Simulation summary

* OH/Ir(211), supercell area of 1.09 nm²: optB88-vdW//rev-vdW-DF2 (remark: at best metastable in rev-vdW-DF2) E_f per adsorbate at 11.0 nm⁻² (average, referenced to H2O(g) and H2(g)) -0.32 eV
* β-silicon nitride, Fe(Si) center, charge +1, spin 5/2, about Cs symmetry, nucleus: Si with 4 N at 1.72 to 1.74 Å, 3.1 Å from the atom with the most spin, mean of 2 alike: HSE06 (remark: a state with opposed spins is lower; not HSE06's ground state; the isotropic part lacks core polarization) smallest-magnitude principal value of the ²⁹Si hyperfine tensor -4.09 MHz, ²⁹Si principal hyperfine coupling constant (intermediate in magnitude) -4.33 MHz, ²⁹Si HF tensor principal value Aii (largest in magnitude) -5.83 MHz